DFT results

## adsorbate-free InP(110), reaction Bi(CH3)3(g) → Bi(CH3)2* + CH3* (dissociative adsorption; Bi(CH3)2 goes to the P atom and CH3 to the In atom) at two bonded surface atoms (bare In and bare P), calculated in a cell of 1.47 square nanometers
rev-vdW-DF2//r2SCAN+rVV10 results
remark: r2SCAN+rVV10 missed its lab check on barriers
E(TS) − E(adsorbed reactants): 1.25 eV
transition-state energy relative to the separated reactants: 0.47 eV
activation energy of the backward reaction: 1.77 eV

## metathesis reaction AlH2(C2H5) + BH3 → AlH3 + BH2CH2CH3 in the gas phase
ωB97X-D3(BJ) results
ΔrS(298 K, 1 bar): 2.8 J/(mol K)
vibrational zero-point term in ΔrH: -0.7 kJ mol⁻¹

## As2Se3 glass, reaction As-As + HF → As-F + H-As of one molecule with one As-As bond, one selected 2.55 Å bond with a low TS, the attacked As bonded to 2 Se and 1 As, the leaving As bonded to 2 Se and 1 As at 101° and 103° to the bond
r2SCAN+rVV10 results
remark: not checked against measurements; a learned potential made the glass
energy of the unreacted molecule adjacent to the bond vs. the isolated molecule and guest-free glass: -0.46 eV

## beta-Ga2O3, complex of Ga-site Zn and Ga-site Hf, ground-state structure at each charge state q
DD-r2SCAN results
remark: not checked against measurements
V_rel (q = 0): 11.6 Å^3
strain derivative of the formation energy in charge state 0 under tensile biaxial strain in the (001) plane: -193 meV/%
strain derivative of the defect formation energy under uniaxial tension along [100], charge state 0: -44 meV/%

## α-cristobalite SiO2(101) surface with 4.9 single silanol groups per nm², band of the C-C stretch of CH3 bonded to C (mixed with the rock of CH3 bonded to C; skeletal bend at C bonded to three C and O; the higher in wavenumber of 2 such; 2 modes per cell) at the reacting site after the step O-HfCl3* + tBuOH → O-HfCl2(OtBu)* + HCl (earlier: HfCl4 binds at O-H and loses Cl as HCl), cell covering 1.6 square nanometres
rev-vdW-DF2 results
remark: the product may have lower forms
mean bond length ⟨r⟩ of the stretching bonds: 1.527 Å

## AlN, complex of an Al vacancy and Al-site Sc, charge -1, spin 1, about Cs symmetry, nucleus: Sc with 5 N at 1.96 to 2.73 Å, part of the defect, 4.32 Å from the atom with the most spin
HSE06 hybrid DFT results
spin density integrated over the atom's Voronoi cell: 0.004 electrons
local p-channel spin population (PAW-sphere projection): 0.001 electrons
d-orbital spin population in the atom's PAW sphere: 0.004 electrons

## GeO2 glass, one N2 molecule, deepest energy well in a single cell, centered 3.41 Å from the closest atom of the undisturbed matrix, with a closest contact of 3.13 Å between N and O
rev-vdW-DF2 on r2SCAN+rVV10 geometries results
remark: not checked against measurements; a learned potential made the glass
E(host + dissolved gas) − E(host) − E(free gas): -0.27 eV

## gas-phase conversion of Si(CH3)4 to Si(CH3)3(NHNH2) via protonolysis by N2H4 with release of CH4
ωB97X-D3(BJ) results
d(Si-C) for the reacting bond of reactant 1: 1.88 Å
Si-C Mayer BO (reacting bond, reactant 1): 1.12
first reactant's Hirshfeld charge on silicon: 0.39 e
d(H–N) of the reacting bond in the second reactant: 1.02 Å
Mayer bond index for the H-N bond that reacts in the second reactant: 0.99

## wet-etch step in which HF in water breaks the Si-O bond of the SiO2 cluster model SiF3-OSiH3, explicit solvation by 6 further H2O, 1 mol dm⁻³ etchant, by an associative mechanism
ωB97M-V/SMD//B3LYP-D4 results
remark: this method missed its lab check
electronic energy of the fourth transition state relative to the separated reactants (Si-O breaks and H transfer): -59.5 kJ/mol
electronic energy of the post-reactive complex measured from the reactants at infinite separation: -70.4 kJ mol⁻¹

## zinc-blende BAs, Cl in an interstitial position, in the q = +1 charge state
HSE06 hybrid DFT results
remark: from a small supercell, whose images affect the defect strongly
shortest Cl–B interatomic distance: 1.75 Å
shortest Cl–As interatomic distance: 2.08 Å
d(Cl–B) for the 2nd closest B atom: 2.46 Å
d(Cl–As) for the 2nd closest As atom: 2.48 Å

## zinc blende Al0.75Sc0.25N co-doped with 4.17% Ca and 4.17% Hf on the cation sites, zero stress, one Al32Sc12Hf2Ca2N48 special quasirandom structure (SQS)
r2SCAN+rVV10 results
cell volume divided by the number of cation sites: 23.52 Å^3

## Ir(111) with no preadsorbed species, band of the bend of CH bonded to two C and Ru (mixed with the C-C stretch of CH bonded to two C and Ru; the 3rd highest in wavenumber of 5 such; 5 modes per cell) at the reacting site after the step Ru(EtCp)2 → C14H17Ru* + H* (Ru(EtCp)2 dissociates at a C-H bond of an ethyl's CH3), cell covering 1.0 square nanometres
rev-vdW-DF2 results
remark: not checked against measurements; the product may have lower forms
infrared intensity per cell for polarization perpendicular to the surface: 2.9 km/mol

## WCl5* → WCl4* + Cl* on tetragonal WSi2(112), Si-terminated, 3.2 N(CH3)2 nm⁻² precoverage, 1.24 nm² of surface per periodic cell
optB88-vdW//rev-vdW-DF2 results
remark: the same calculation in rev-vdW-DF2 missed its lab check on clean surfaces' barriers; only an estimate, as no saddle converged
barrier height from the adsorbed reactant to the transition state: 0.14 eV
saddle-point energy with respect to the gaseous reactant: -1.92 eV
change in transition-state energy from the clean surface, with both energies relative to the gas: 0.88 eV

## a P vacancy near the interface of Al2O3 on In-terminated InP(001), 8.0 Å into the InP from interface 1, the upper cation-terminated (001) face of InP against Al2O3, at a site bonded to 4 In
HISS results
remark: one site in one model; the same calculation in HSE06 missed its lab check
spacing of the (q/q−1) and (q+1/q) charge transition levels, U_eff = ε(q/q−1) − ε(q+1/q), at q = 0: -0.10 eV

## melt-quenched amorphous InGaZnO4 (quench rate 270 K/ps), O atom (neighbours Zn at 1.96 Å (which has 4 O), In at 2.10 Å (6 O), Zn at 2.14 Å (4 O), In at 2.20 Å (6 O)), quenched, defect-free, sample ID 6, 1 eV broadening applied, energy calibrant: measured ZnO peak
r2SCAN with half a core hole results
remark: not checked against measurements; a learned potential made the glass
peak absorption cross section at the oxygen K edge (1st peak out of 2): 0.91 Mb
O K-edge XAS peak cross-section (peak 2 of 2): 1.17 Mb

## GeSe2 glass, one CH4 molecule
rev-vdW-DF2 on r2SCAN+rVV10 geometries results
remark: not checked against measurements; a learned potential made the glass; in some cells the gas only turns or shifts at the saddle, or the barrier is only a lower bound for its path, or a lower path may be missing, or counted from a lower form of the glass
median diffusion barrier over 5 cells (highest point on the lowest-barrier path through the glass, relative to the lowest-energy site): 1.08 eV

## CH3OH on the mixed hafnium/nitrogen-terminated HfN (100) surface
rev-vdW-DF2 results
vibrational zero-point energy change accompanying adsorption: 0.05 eV
total net Bader charge summed over the adsorbate atoms: -0.08 e
adsorption-induced work function change at a coverage of one adsorbate per 1.03 nm²: -0.35 eV
highest-frequency harmonic mode of the adsorbate: 3435 cm⁻¹

## hydrogenated amorphous silicon carbide (SiC:H) with 42% H (modelled as Si40C44H60), reaction Si-Si + CH3OH → Si-OCH3 + H-Si of one molecule with one Si-Si bond, at one 2.38 Å bond picked as typical, with the attacked Si bonded to 3 C and 1 Si, and the leaving Si to 3 C and 1 Si at angles of 97°, 109° and 115° to the bond, with the molecule beside it, before it reacts
r2SCAN+rVV10 results
remark: the glass is a bond-switching model
attacked silicon to leaving silicon distance: 2.38 Å
distance between the attacked Si and the O of the molecule: 5.07 Å
distance between the O of the molecule and the transferred H: 0.97 Å
distance d(Si–H) between the leaving and transferred atoms: 4.71 Å

## Ru(10-10) with 1.1 Cl/nm² on the terrace, etch step *RuO3 + *Cl → RuO3Cl(g) (the Ru is an adatom, and takes Cl from the terrace), simulation cell with a 0.92 nm² cross-section parallel to the surface
rev-vdW-DF2//r2SCAN+rVV10 results
remark: not checked against measurements; its electronic state is in doubt; r2SCAN+rVV10's magnetism here may be an artefact; the saddle may be that of another motion
reaction barrier: 0.52 eV
barrier for the reverse step, starting from the adsorbed products: 0.38 eV

## HfSiO4 [I4_1/amd], Hf-site Co, charge +1, spin 3, about C1 symmetry, nucleus: O with 1 Si at 1.67 Å and 1 Hf at 2.15 Å, 2.86 Å from the atom with the most spin
HSE06 hybrid DFT results
remark: a lower, rearranged state exists; the ground state is unsure
local p-channel spin population (PAW-sphere projection): 0.610 electrons

## Si, complex of a substitutional Te atom and a substitutional Sn atom, ground-state structure at each charge state q
HSE06 hybrid DFT results
shift of the defect formation energy on -1.5% hydrostatic volume change, q = +1, Fermi level pinned at the valence band maximum: 216 meV
shift of the defect formation energy on +1.5% hydrostatic volume change, q = +1, Fermi level pinned at the valence band maximum: -212 meV
change in defect formation energy at -2% biaxial strain in the (001) plane, most favorable orientation, charge state +1, Fermi level at the VBM: 421 meV
change in defect formation energy at +2% biaxial strain in the (001) plane, most favorable orientation, charge state +1, Fermi level at the VBM: -233 meV
E_form(ε = -1%) − E_form(ε = 0), uniaxial σ ∥ [110], q = +1, EF = EV, lowest-energy orientation: 136 meV
E_form(ε = +1%) − E_form(ε = 0), uniaxial σ ∥ [110], q = +1, EF = EV, lowest-energy orientation: -75 meV

## GaMe3 adsorbed on diamond(111), with one H on each top C atom, not dissociated, surface concentration 1.14E14 cm-2
r2SCAN+rVV10 results
remark: not checked against measurements
E_ads (negative for stable adsorption): -0.46 eV

## monoclinic HfO2 [P2_1/c], complex of Cu in an interstitial position and Hf-site Sc, charge -1, spin 1/2, about C1 symmetry, nucleus: Hf with 7 O at 2.08 to 2.26 Å and 1 Cu at 2.68 Å, 2.68 Å from the atom with the most spin
HSE06 hybrid DFT results
remark: this charge is never the stable one
spin density integrated over the atom's Voronoi cell: 0.103 electrons
spin-up minus spin-down s occupation in the atom's PAW sphere: 0.001 electrons
local p-channel spin population (PAW-sphere projection): 0.002 electrons
d-orbital spin population in the atom's PAW sphere: 0.088 electrons

## monoclinic ZrO2 [P2_1/c], complex of O-site N and O-site C, charge +3, on the O site with 3 Zr at 2.05 to 2.16 Å, atom: N with 1 C at 1.18 Å and 3 Zr at 2.37 to 2.80 Å, part of the defect
PBEsol ΔSCF on r2SCAN geometries results
remark: such values missed their lab check
N 1s core-level shift with respect to N_O in the -1 charge state: 4.29 eV

## In3AlAs4 [P-43m], Al-site Pt, ordered alloy
r2SCAN+rVV10 results
remark: the spin is unsure
number of unpaired electrons (q = +2): 1
m_loc(Pt), q = +2, PAW-sphere projection: 0.21 Bohr magnetons

## amorphous In-Zn mixed oxide with a molar In-to-Zn ratio of 1:2, O atom (neighbours In at 2.06 Å (which has 3 O), In at 2.19 Å (6 O), In at 2.20 Å (6 O); 1.71 Å from the defect) at an O vacancy with two H 4.1 and 4.2 Å away (charge 0; as two H on metals; the missing O was bonded to 4 In; the metals nearest to the vacant site are In at 2.3 Å, In at 2.6 Å, In at 2.6 Å, In at 2.8 Å and Zn at 3.0 Å)
r2SCAN meta-GGA results
remark: such values missed their lab check; a learned potential made the glass
electric quadrupole coupling constant C_Q of the O-17 nucleus: 4.46 MHz
η (EFG): 0.69

## bare α-Al2O3(0001), C atom (in CO; bonded to O, and to Al of the surface) of the adsorbed product of the step CCTBA → CO* + C11H10Co2O5* (CCTBA dissociates at its Co-C bond), coverage 0.73 per nm²
r2SCAN on r2SCAN+rVV10 geometries results
remark: the product may have lower forms; less sure, as electrons probably drifted into a level that the hole pulls down
Bader charge of C with the core hole (hole charge included): 0.56 e
change in adsorbate Bader electron population from the ground state to the core-hole state (overestimates electron transfer): 0.43

## 3C-SiC(001)-2×1 with H on all other surface sites, reaction SiH2(g) → SiH2* (addition to dangling bonds; the Si atom bridges the two sites) at the two atoms of one dimer (bare Si and bare Si), cell cross-section 1.52 nm² parallel to the surface
r2SCAN+rVV10 results
remark: not checked against measurements; a structure isn't fully relaxed
energy change from the separated reactants to the product, at the best site located: -4.01 eV

## amorphous In-Ga mixed oxide with a molar In-to-Ga ratio of 1:2, O atom (bonded to 2 In and 1 Ga; 2.55 Å from the defect) at an O vacancy holding two H (charge 0; as two H on metals; the missing O was bonded to 1 In and 2 Ga; nearest metals Ga at 2.0 Å, Ga at 2.2 Å, In at 2.3 Å, Ga at 2.8 Å and Ga at 3.5 Å)
r2SCAN meta-GGA results
remark: not checked against measurements; a learned potential made the glass; with the core hole its sign may differ
O 1s XPS binding energy shift (initial-state approximation) referenced to the mean of all O sites in the defect-free film: -0.29 eV
ΔEB(O 1s, initial state) with respect to the same site in the defect-free cell: 0.02 eV

## freestanding (-111)-oriented monoclinic Hf0.5Zr0.5O2 (P21/c) thin film with a thickness of 6 cation layers, Hf and Zr in alternate planes, bare, doped with 1 La for Hf and 1 F for O per 44 Å² cell, dopants in the middle layers
r2SCAN+rVV10 results
remark: not checked against measurements
lanthanum dissolution energy (hexagonal La2O3 + HF in, monoclinic HfO2 + H2O out): 0.093 eV per La
absolute value of the change in the vacuum potential jump on dopant incorporation: 0.37 eV

## amorphous Ga-Zn mixed oxide with a molar Ga-to-Zn ratio of 5:1, Zn atom (neighbours O at 1.90, 1.93, 1.95 and 2.36 Å; H at 1.74 Å; nearest metal Ga at 2.96 Å; 1.74 Å from the defect) at an O vacancy holding two H (charge +1; as two H on metals; the missing O was bonded to 2 Ga and 1 Zn; nearest metals Ga at 1.8 Å, Ga at 2.2 Å, Zn at 2.3 Å, Ga at 2.9 Å and Ga at 3.2 Å)
LAK on r2SCAN geometries results
remark: a learned potential made the glass; the structure isn't a minimum in HSE06; this form is never the stable one in HSE06
s-like net spin within the atom's PAW radius: -0.010 electrons
l = 1 projected spin population in the atom's PAW augmentation sphere: 0.022 electrons
d-orbital spin population in the atom's PAW sphere: 0.075 electrons

## gas-phase Ir(hfac)(CO)2 + HCl oxidative addition yielding IrH(hfac)Cl(CO)2, hfac: hexafluoroacetylacetonate
PBE0-D3(BJ)//ωB97X-D3(BJ) results
remark: the same calculation in ωB97M-V missed its lab check on transition metals' reaction enthalpies
ΔrH(298 K): -39.5 kJ mol⁻¹